First-principles data

- monoclinic hafnia, native Hf interstitial, net spin 0 μB at charge +4 and 1 μB at charge +3: r²SCAN (remark: the host also self-traps holes; such energies were too low in their lab check) vertical luminescence energy for valence-band hole capture, initial defect charge +3 1.69 eV, vertical optical ionization energy, hole to the valence band, initial charge state +4 3.29 eV
- β-silicon nitride, Pt replacing Si, net spin 0 μB at charge -2 and 1 μB at charge -3: HISS (remark: the spin is unsure; such values missed their lab check) vertical transition energy for radiative electron capture, initial charge state -2 1.18 eV, E_opt (vertical), electron photoionization to the conduction band from charge -3 3.63 eV, vertical luminescence energy for valence-band hole capture, initial defect charge -3 3.00 eV, vertical optical ionization energy, hole to the valence band, initial charge state -2 5.44 eV